Formula	Case	Functional	Remark	Mean bond length ⟨r⟩ of the stretching bonds [angstrom]	Interatomic force constant along the bond axis, from the Cartesian Hessian [eV/Å²]	Contrib. of named motion to band [%]
α-cristobalite SiO2(101) with 4.9 single silanols per nm²	band of the Si-O stretch of OH bonded to La and Si (mixed with the Si-O stretch of OH bonded to Si; one mode per cell) at the reacting site before the step La-O-H* + HfCl4 → La-O-HfCl3* + HCl (earlier: LaCp3 binds at O-H and loses Cp as CpH, then H2O replaces the grafted group's Cp with OH, releasing CpH (twice)), 1.6 nm² cell	r2SCAN+rVV10	other bonds also changed, which the equation doesn't show	1.645	23.9	47